* Ge2InSm2 (P4/mbm, no. 127): r²SCAN+rVV10 mean interband contribution to Im ε between 800 and 2500 nm 25.7, average C_abs/V of a small sphere in water (λ = 700–1350 nm) 4.4 μm² per μm³, average C_abs/V of a small sphere in water (λ = 400–700 nm) 11.9 μm² per μm³
* Mg3O6Te (R-3, no. 148): HSE06 calculated minimum vertical gap between the valence and conduction bands 5.45 eV, calculated band gap with SOC 5.22 eV, density 4.48 g/cc, formation energy ΔE_cp relative to the most competing phases -54 meV per atom; vs lab value: density = 4.45 g/cm³ (single crystal, X-ray density, X-ray diffraction)
* Tb5Te7 (C2/m, no. 12): r²SCAN+rVV10, harmonic lowest r2SCAN vibrational frequency among modes that double the unit cell (negative for an imaginary mode) 21 cm⁻¹, highest zone-centre mode frequency from r²SCAN, neglecting LO–TO splitting 167 cm⁻¹, r2SCAN frequency of the lowest optical mode at Γ (negative values denote imaginary frequencies) 28 cm⁻¹, mean phonon wavenumber at the r²SCAN level 99 cm⁻¹, zero-point energy (r2SCAN) 18.3 meV per atom, edge wavenumber ratio ν_high/ν_low for the first gap in the r2SCAN lattice vibration spectrum (1 in the absence of a gap) 1
* hexagonal Co2Ge (P63/mmc), double counting: fixed, bands: r2scan, kelvin: 600: r²SCAN+DMFT at 600 K with a fixed double counting change in resistivity ρ on lowering the assumed scattering rate from Γ to Γ/10 66 %
* La4Ni3O10 (I4/mmm, no. 139): Meep, on r²SCAN extinction ratio of the wire grid at 365 nm 4.0 dB, transmittance of the wire-grid polariser at a wavelength of 365 nm 82 %
* Bi3Ca9N2(01-12) slab (P-3m1, no. 164): r²SCAN surface energy γ 0.70 J m-2
* Ca2O4Zr (Pbam, no. 55): ensemble Monte Carlo (on r²SCAN's valleys corrected by HSE06) mean electron velocity over the first 50 nm of travel (E = 300 kV/cm) 0.734 10⁷ cm/s, electron v_d (300 kV/cm) 0.75 10⁷ cm/s
* Cl4InNa (P2/c, no. 13): r²SCAN+rVV10 density 3.13 g/cc, formation energy ΔE_cp relative to the most competing phases 16 meV per atom, cohesive energy 3.16 eV atom⁻¹